First-principles data

According to DFT-PBE, the Al2 N5 Sc2 Y1(100) surface (C2/m, monoclinic) (13.8 Å thick film) has an ionization potential (IP) of 5.20 eV.
At the DFT (r2SCAN) level, the tetragonal hafnium oxide(100) surface (3.5 Å thick film) shows an ionization potential (IP) of 6.45 eV.
At the RPBE level, the O4 Si1 Sn1(100) surface (Pmn2_1, orthorhombic) (7.5 Å thick film) shows an ionization potential (IP) of 6.16 eV.
At the HSE06@PBE level, a 2D slab of S1 Se1 Sn2 (Pmc2_1, orthorhombic) (layer count 3) (remark: doubtful) shows an ionization potential (IP) of 4.62 eV.
According to DFT-PBE, the zinc-blende SiGe(110) surface (H-terminated 15.9 Å slab) has an ionization potential (IP) of 4.47 eV.
At the hybrid DFT (HSE06) level, the Al1 As2 In4 P3(11-20) surface (R3m, rhombohedral) (6.3 Å thick film) shows an ionization potential (IP) of 5.60 eV.
Measurements on BaO (Fm-3m) find an ionisation energy of 5 eV (photoemission threshold). At the HSE06@PBE level, the rock-salt barium oxide(110) surface (7.8 Å thick film) shows an ionization potential (IP) of 3.84 eV.
According to hybrid DFT (HSE06), the magnesium metagermanate(100) surface (C2/m, monoclinic) (18.5 Å thick film) has an ionization potential (IP) of 9.21 eV.
According to DFT-PBE, the Ag1 Al1 S1 Se1(010) surface (Cc, monoclinic) (12.5 Å thick film) has an ionization potential (IP) of 5.77 eV.
According to r²SCAN+D3(BJ), the Ga1 Lu1 O3(11-20) surface (R3c, rhombohedral) (5.4 Å thick film) has an ionization potential (IP) of 6.59 eV.
When the (110) surface of InSb (F-43m) is measured, the ionisation energy is 4.77 eV (single crystal, (110) face, photoelectric threshold). At the DFT (r2SCAN) level, the indium antimonide(110) surface (9.2 Å thick film) shows an ionization potential (IP) of 4.79 eV.
At the hybrid DFT (HSE06) level, a 2D slab of Ge2 Sc2 Se5 (P-3m1, trigonal) (1 monolayer) shows an ionization potential (IP) of 6.07 eV.